With PBEsol, we obtain for TaTiO$_{4}$ [#36] a ΔH$_{f}$ of -2.79 eV per atom.
Calculations on ZnCu$_{2}$SiO$_{4}$ [#164] with PBE yield a ΔH$_{f}$ of -0.99 eV per atom.
With PBEsol, we obtain for YScAl2N4 [P2/m] a ΔH$_{f}$ of -1.51 eV per atom.
With rev-vdW-DF2, we obtain for Sn$_{2}$MoTe$_{6}$ [#148] a ΔH$_{f}$ of -0.11 eV per atom.